crystal & symmetry & theory & remark & ΔH$_{mix}$ relative to Sr$_{3}$FeSn$_{2}$O$_{9}$ (P$\bar{3}$m1) and Ba$_{3}$FeSn$_{2}$O$_{9}$ (P$\bar{3}$m1) [meV atom⁻¹] \\
\hline
trigonal BaSr$_{2}$FeSn$_{2}$O$_{9}$ & P$\bar{3}$m1 & PBEsol & doubtful: the cell and its end members may not have kept one structure & 0.988 \\